r2SCAN gives CaIn6Sn (P4/mmm, no. 123) a CIELAB lightness L* of 93, an a* value of 0.00, a yellowness (b*) of 0.00 and a C* (CIELAB color) of 1.

r2SCAN gives Hf2Ta2Pd (I4/mmm) a n(Hf 5d) per atom summed over filled states of 3.0, a DOS-weighted average of E − EF over occupied Hf 5d states of -2.05 eV, a n(Ta 5d) per atom summed over filled states of 4.1, a DOS-weighted average of E − EF over occupied Ta 5d states of -1.66 eV, a n(Pd 4d) per atom summed over filled states of 9.2 and a DOS-weighted average of E − EF over occupied Pd 4d states of -3.96 eV.

r2SCAN gives TiW (Fd-3m, no. 227) an average Bader volume per Ti atom of 10.6 Å^3 and an average Bader volume per W atom of 21.7 Å^3.

r2SCAN gives VRh6Ge (P4/mmm, no. 123) a Drude plasma frequency of 4.73 eV, an RMS Fermi velocity of 4.43 ×10⁵ m/s, a product of resistivity and mean free path of 10.2 ×10⁻¹⁶ Ω m², a minimum unscreened plasma frequency of 4.71 eV, a maximum Drude plasma frequency of 4.78 eV and a resistivity–mean free path product along the best axis of 9.78 ×10⁻¹⁶ Ω m².

r2SCAN predicts that HfTiNbAu (P4mm, no. 99) has a real permittivity ε′ at 633 nm of -4.6 and an imaginary dielectric function ε2(633 nm) of 20.

r2SCAN+rVV10 predicts that Ba3ThS7 (Imm2) has a n(Ba 5p) per atom summed over filled states of 6.0, a barycentre of the filled part of the Ba 5p band referenced to the valence band edge Ev of -11.84 eV, a n(Th 6d) per atom summed over filled states of 2.3, a n(Th 5f) per atom summed over filled states of 0.7, a barycentre of the filled part of the Th 5f band referenced to the valence band edge Ev of -1.05 eV and a n(S 3p) per atom summed over filled states of 4.8.

r2SCAN+rVV10 gives Li4Pa3Se8 (R-3m, no. 166) an effective mass of electrons of 40.00 m_0.

r2SCAN predicts that Ti3MoZn (Cmcm) has a maximum ρλ over the transport axes of 27.7 ×10⁻¹⁶ Ω m².